{"compound": "Cl1 N1 Os2 P2", "space_group": "Pc, No. 7", "system": "(010) surface, slab thickness = 11.2 Å", "method": "LDA", "avg. NN distance rNN [Å]": 2.048, "z_max − z_min of the slab's atomic positions [Å]": 11.87, "closest atom–atom distance [Å]": 1.694}
{"compound": "Al2 P1 Sb1", "space_group": "R3m, No. 160", "system": "(11-20) surface, slab thickness = 8.2 Å", "method": "PBEsol", "avg. NN distance rNN [Å]": 2.427, "z_max − z_min of the slab's atomic positions [Å]": 7.270, "closest atom–atom distance [Å]": 2.339}
{"compound": "MoSTe", "space_group": "P-3m1", "system": "sheet, 5 layers", "method": "PBE+D3(BJ)", "avg. NN distance rNN [Å]": 2.514, "distance between the outermost atomic planes [Å]": 29.28, "average spacing between neighboring layers [Å]": 6.472}
{"compound": "monoclinic zirconia", "system": "(100) surface, slab thickness = 10.1 Å", "method": "PBEsol", "avg. NN distance rNN [Å]": 2.038, "z_max − z_min of the slab's atomic positions [Å]": 9.287, "closest atom–atom distance [Å]": 1.951}
{"compound": "V2STe2", "space_group": "P-6m2", "system": "(11-20) surface, 7.5 Å film", "method": "PBEsol", "avg. NN distance rNN [Å]": 2.410, "z_max − z_min of the slab's atomic positions [Å]": 5.833, "closest atom–atom distance [Å]": 2.162}
{"compound": "Ge1 N2 O1 Si1", "space_group": "P2_1, No. 4", "system": "(100) surface, slab thickness = 4.8 Å", "method": "PBEsol", "avg. NN distance rNN [Å]": 1.657, "z_max − z_min of the slab's atomic positions [Å]": 3.264, "closest atom–atom distance [Å]": 1.601}
{"compound": "TiNiGe", "space_group": "Pnma", "system": "(100) surface, 9.3 Å film", "method": "PBEsol", "avg. NN distance rNN [Å]": 2.357, "z_max − z_min of the slab's atomic positions [Å]": 8.357, "closest atom–atom distance [Å]": 2.263}
{"compound": "ZrRuP (zirconium ruthenium phosphide)", "space_group": "Pnma, No. 62", "system": "(010) surface, slab thickness = 7.7 Å", "method": "PBEsol", "avg. NN distance rNN [Å]": 2.462, "z_max − z_min of the slab's atomic positions [Å]": 5.845, "closest atom–atom distance [Å]": 2.288}
{"compound": "As1 I1 Sn2", "space_group": "R-3m, No. 166", "system": "(11-20) surface, slab thickness = 6.4 Å", "method": "LDA", "avg. NN distance rNN [Å]": 2.878, "z_max − z_min of the slab's atomic positions [Å]": 4.228, "closest atom–atom distance [Å]": 2.734}
{"compound": "Cd1 O6 Sn5", "space_group": "Pmm2, No. 25", "system": "2D form, 2 ML", "method": "r2SCAN+D3(BJ)", "avg. NN distance rNN [Å]": 2.160, "distance between the outermost atomic planes [Å]": 7.072, "average spacing between neighboring layers [Å]": 4.782}
{"compound": "Be2 Ca1 Ge2", "space_group": "P4/nmm, No. 129", "system": "(100) surface, slab thickness = 7.9 Å", "method": "LDA", "avg. NN distance rNN [Å]": 2.407, "z_max − z_min of the slab's atomic positions [Å]": 6.151, "closest atom–atom distance [Å]": 2.231}
{"compound": "wurtzite BP", "space_group": "P63mc", "system": "(10-10) surface, 13.8 Å film", "method": "PBEsol", "avg. NN distance rNN [Å]": 1.920, "z_max − z_min of the slab's atomic positions [Å]": 11.94, "closest atom–atom distance [Å]": 1.825}
{"compound": "Se8 Ti1 Zr3", "system": "2D form", "method": "PBEsol", "avg. NN distance rNN [Å]": 2.608, "distance between the outermost atomic planes [Å]": 3.227, "lattice parameter a [Å]": 7.347, "average bond length from Ti to its 6 closest atoms [Å]": 2.568, "average bond length from Zr to its 6 closest atoms [Å]": 2.665}
{"compound": "In2 P1 Sb1", "space_group": "P3m1, No. 156", "system": "(11-20) surface, slab thickness = 6.7 Å", "method": "PBE", "avg. NN distance rNN [Å]": 2.636, "z_max − z_min of the slab's atomic positions [Å]": 5.253, "closest atom–atom distance [Å]": 2.534}
{"compound": "Ga2 N5 Sc3", "space_group": "I4/mmm, No. 139", "system": "(110) surface, slab thickness = 4.4 Å", "method": "PBEsol", "avg. NN distance rNN [Å]": 2.093, "z_max − z_min of the slab's atomic positions [Å]": 2.201, "closest atom–atom distance [Å]": 2.021}
{"compound": "O4 Si1 Sn1", "space_group": "C222_1, No. 20", "system": "(110) surface, slab thickness = 10.2 Å", "method": "PBEsol", "avg. NN distance rNN [Å]": 1.698, "z_max − z_min of the slab's atomic positions [Å]": 7.844, "closest atom–atom distance [Å]": 1.604}
{"compound": "Ba3 Cd2 Sb4", "space_group": "C2/m, No. 12", "system": "(010) surface, slab thickness = 9.9 Å", "method": "PBE", "avg. NN distance rNN [Å]": 3.033, "z_max − z_min of the slab's atomic positions [Å]": 7.840, "closest atom–atom distance [Å]": 2.814}
{"compound": "Al3 Co1 Ni2", "space_group": "P2_1/m, No. 11", "system": "(010) surface, slab thickness = 8.0 Å", "method": "PBEsol", "avg. NN distance rNN [Å]": 2.413, "z_max − z_min of the slab's atomic positions [Å]": 6.267, "closest atom–atom distance [Å]": 2.364}
{"compound": "AuAg3", "space_group": "P63/mmc", "system": "(0001) surface, 9.6 Å film", "method": "PBE", "avg. NN distance rNN [Å]": 2.919, "z_max − z_min of the slab's atomic positions [Å]": 7.174, "closest atom–atom distance [Å]": 2.915}
{"compound": "Be2 Mg1 Pb2 S5", "space_group": "C2/m, No. 12", "system": "(100) surface, slab thickness = 6.4 Å", "method": "PBE", "avg. NN distance rNN [Å]": 2.300, "z_max − z_min of the slab's atomic positions [Å]": 4.973, "closest atom–atom distance [Å]": 2.007}
{"compound": "zinc-blende gallium nitride", "space_group": "F-43m, No. 216", "system": "(110) surface, slab thickness = 11.2 Å", "method": "PBE", "avg. NN distance rNN [Å]": 1.934, "z_max − z_min of the slab's atomic positions [Å]": 9.727, "closest atom–atom distance [Å]": 1.862}
{"compound": "D019 Mg3Sn", "system": "(0001) surface, slab thickness = 5.1 Å", "method": "LDA", "avg. NN distance rNN [Å]": 3.082, "z_max − z_min of the slab's atomic positions [Å]": 2.645, "closest atom–atom distance [Å]": 3.076}
{"compound": "FeYAsS", "space_group": "P4/nmm", "system": "(100) surface, 6.7 Å film", "method": "PBE", "avg. NN distance rNN [Å]": 2.467, "z_max − z_min of the slab's atomic positions [Å]": 5.361, "closest atom–atom distance [Å]": 2.275}
{"compound": "As1 In3 P1 Sb1", "space_group": "Cm, No. 8", "system": "(010) surface, slab thickness = 4.4 Å", "method": "r2SCAN", "avg. NN distance rNN [Å]": 2.569, "z_max − z_min of the slab's atomic positions [Å]": 3.289, "closest atom–atom distance [Å]": 2.491}